HSE06+SOC predicts that conduction electrons in aluminate sodalite Sr4Al6WO16 (space group I-43m) has a Seebeck coefficient at 600 K (doping 1e+18 per cm³) of -508 μV/K, a Seebeck coefficient at 600 K (doping 1e+19 per cm³) of -312 μV/K and a Seebeck coefficient at 600 K (doping 1e+20 per cm³) of -136 μV/K.